Computed values

strontium- and titanium-codoped wurtzite AlN, with 4.17% and 4.17% of cation sites occupied, respectively, unstressed single-domain crystal, disorder represented by a single Al$_{44}$Sr$_2$Ti$_2$N$_{48}$ quasirandom cell
functional: r2SCAN+rVV10
remark: this method missed its lab check
piezo coefficient d33: 6.6 pm/V
piezo coefficient d31: -2.5 pm/V
piezo coefficient d15: -3.1 pm/V
effective piezoelectric coefficient d33,f of a clamped film along c: 4.89 pm/V